With r2SCAN+rVV10, we obtain for Fm-3m Au(111) on P6/mmm TiB2(0001), fit 4 a work of separation of 4.90 J/m², a shortest distance across of 2.75 Å and a contact potential of 0.185 eV.
With r2SCAN+rVV10, we obtain for cubic InP(100) deposited on antiferroelectric PbZrO3(001) a work of separation of 1.17 J/m², a shortest distance across of 2.11 Å and an interface dipole of 0.409 eV.
Calculations on tetragonal NiF2(110) deposited on 4H SiC(10-10) with r2SCAN+rVV10 yield a work of separation of 1.91 J/m², a shortest distance across of 1.62 Å and an interface dipole of 1.73 eV.
Calculations on P63/mmc Co(10-10) on Cmcm ScGe2(010) with r2SCAN+rVV10 yield a work of separation of 3.72 J/m², a shortest distance across of 2.29 Å and a contact potential of -0.305 eV.
With r2SCAN+rVV10, we obtain for cubic Cs2PtCl6(110) deposited on cubic C(110) a work of separation of 0.236 J/m² and a shortest distance across of 1.91 Å.
With r2SCAN+rVV10, we obtain for cubic NaF(100) deposited on cubic Ca3BiN(100) a work of separation of 0.437 J/m², a shortest distance across of 2.38 Å and an interface dipole of -0.981 eV.
With r2SCAN+rVV10, we obtain for Ru(0001) on TaN-ended TaN(0001) (ε-TaN structure) a work of separation of 3.08 J/m², a work of adhesion (at most twice the metal's surface energy) of 3.08 J/m², a contact angle of 92.8 degrees and a spacing of 2.01 Å.
Calculations on monoclinic BiVO4(010) deposited on scheelite-type CaWO4(001) with r2SCAN+rVV10 yield a work of separation of 1.34 J/m², a shortest distance across of 2.45 Å and an interface dipole of 0.295 eV.
Calculations on cubic VN(100) deposited on body-centered cubic V(100) with r2SCAN+rVV10 yield a work of separation of 5.51 J/m², a shortest distance across of 1.90 Å and a contact potential of -0.166 eV.
Calculations on α-CaF2(110) deposited on tetragonal BiOCl(001), coincidence cell 2 with r2SCAN+rVV10 yield a work of separation of 0.228 J/m², a shortest distance across of 2.96 Å and an interface dipole of -0.00126 eV.
With r2SCAN+rVV10, we obtain for polar orthorhombic ZrO2(100) deposited on 4H SiC(11-20) a work of separation of 3.72 J/m², a shortest distance across of 1.68 Å and an interface dipole of -0.493 eV.
Calculations on B2 HoHg(100) deposited on B1 MgO(100) with r2SCAN+rVV10 (remark: this method failed a lab check: work of separation) yield a work of separation of 0.815 J/m².
Calculations on ε-Ni3N(11-21) deposited on orthorhombic BaBr2(001) with r2SCAN+rVV10 (remark: this method failed a lab check: work of separation) yield a work of separation of 0.755 J/m².
With r2SCAN+rVV10, we obtain for face-centered cubic Au(100) deposited on B1 LiF(100) (remark: this method failed a lab check: work of separation) a work of separation of 0.465 J/m².
With r2SCAN+rVV10, we obtain for orthorhombic Si2N2O(010) deposited on layered LiNbO2(0001) a work of separation of 1.09 J/m², a shortest distance across of 1.96 Å and an interface dipole of 2.44 eV.
With r2SCAN+rVV10, we obtain for Fm-3m SrCl2(111) on Pnma YCuS2(100) a work of separation of 0.647 J/m², a shortest distance across of 2.60 Å and an interface dipole of -0.449 eV.